Rh₄Ir₂Pd (R3̄m, rhombohedral) by r²SCAN → mean Bader basin volume (Rh) 13.7 Å³, mean Bader basin volume (Ir) 14.5 Å³, mean Bader basin volume (Pd) 14.3 Å³
KBaLaF₆ (P6̄, hexagonal) by r²SCAN → mean Bader basin volume (K) 19.0 Å³, mean Bader basin volume (Ba) 22.3 Å³, mean Bader basin volume (La) 17.4 Å³, mean Bader basin volume (F) 14.7 Å³
Ag₆CrSiO₈ (I4₁/amd, tetragonal) by r²SCAN → mean Bader basin volume (Ag) 17.8 Å³, mean Bader basin volume (Cr) 7.0 Å³, mean Bader basin volume (Si) 2.8 Å³, mean Bader basin volume (O) 12.9 Å³
ErBCO (Ba₂ErCu₃O₇) by r²SCAN → mean Bader basin volume (Ba) 21.7 Å³, mean Bader basin volume (Er) 12.1 Å³, mean Bader basin volume (Cu) 10.3 Å³, mean Bader basin volume (O) 12.0 Å³